With DFT-r2SCAN, we obtain for a vacancy of O next to interstitial H in alpha-quartz SiO2 in P3221 (charge +1, C1 symmetry) (remark: further local modes may be missing) a bond length r(H–Si) in the defect centre of 1.465 Å and a total spin moment m_spin of 0 μ_B.